compound  symmetry  method  maximum longitudinal piezoelectric modulus e [C/m²]  effective d33 along the optimum direction [pC/N]  largest shear component of the piezoelectric strain tensor [pC/N]  abs(dh) [pC/N]  maximum longitudinal piezoelectric voltage coefficient g33* [mV m/N]  maximum thickness-mode electromechanical coupling coefficient k_t² [%]
Zn4Se3S  R3m  r2SCAN  0.05  0.5  0.7  0.2  6.2  0.0